DFT (PBE) run on Nb2CSi (R-3m) finished: density of states within about 0.2 eV of the Fermi level = 0.667 states/eV per atom, mean Fermi velocity = 4.631 10⁵ m/s
DFT (PBE) run on Sn2Na2O3 (R-3m) finished: volume = 18.8 Å³/atom
DFT (PBEsol) run on Na2WO4 (Fd-3m), -4.5% uniaxial strain along [111], other dimensions held (remark: doubtful) finished: hole mass (harmonic mean over directions) = 4.334 m_e
TASK run on Pt2TiHfS8 (C2/m) finished: calculated smallest direct gap = 1.094 eV